DFT results

[mBJ] Ag2ZnO2 (silver zinc oxide) (P21/c), lattice fixed to that of Na2ZnO2: calculated band gap = 0.2 eV
[rev-vdW-DF2] Bi2FeAlO6 (bismuth iron aluminum oxide) (Pmm2), +1% (001) biaxial strain (remark: not the ground state): net magnetization = 0.5 μB per atom
[revPBE] intermetallic FePtNi6 (Pmm2): calculated band gap = 0.0 eV
[DFT (PBE)] intermetallic TaMo (Cmmm), +1.5% (100) biaxial strain: lattice parameter a = 3.197 Å, unit-cell parameter b = 4.730 Å, unit-cell parameter c = 4.548 Å, mass density = 13.37 g/cc, mean nearest-neighbor separation = 2.779 Å, minimum first-shell distance around Mo = 2.779 Å
[PBE+U] CsRb2Fe2F7 (cesium rubidium iron fluoride) (I4/mmm): formation enthalpy = -2.8 eV/atom
[DFT (PBE)] Pt2IrNiSi4 (platinum iridium nickel silicide) (Pm): minimum first-shell distance around Ni = 2.371 Å, maximum distance from Ni to its first-shell neighbors = 2.910 Å
[PBEsol+D3] PbGeO3 (Pm-3m), +2% strain applied along the [001] axis: E_strained − E_unstrained = 2.981 meV atom⁻¹, axial stress under uniaxial loading (tensile positive) = 4.344 GPa
[MACE-MPA-0 (machine-learned potential)] Ga3AlO6 (gallium aluminum oxide) (Cm), -0.8% (100) biaxial strain: volume = 11 Å³/atom
[rVV10] InGaSeTe2 (R3m): formation enthalpy = -0.2 eV/atom
[DFT (PBEsol)] TaNbSe5 (Cmcm): electronic density of states near the Fermi level (within about 0.4 eV) = 0.531 states/eV per atom
[HSE06@PBE] In2GaP3 (P3m1), +1.5% biaxial strain in the (0001) plane: calculated direct gap Eg,dir = 1.153 eV
[PBE+D3(BJ)] Li2Cl3 (lithium chloride) (R-3c), lattice fixed to that of Ag2Cl3: calculated band gap = 0.0 eV
[PET-MAD-S 1.6 (machine-learned potential)] Ba2OI2 (Ibam), -2.25% (001) biaxial strain: E_strained − E_unstrained = 5.972 meV atom⁻¹, mean in-plane stress (negative in compression) = -1.253 GPa
[PBE+D3(BJ)] W2Se3Te (P3m1), P3m1 chemical order, 20% hetero-pairs: mass density = 9.706 g/cc, mean nearest-neighbor separation = 2.569 Å
[DFT (r2SCAN)] KLaHfTiO6 (F-43m): volume = 13 Å³/atom
[LAK] Pd2Ge (palladium germanide) (P63/mmc): electronic density of states near the Fermi level (within about 0.2 eV) = 0.465 states/eV per atom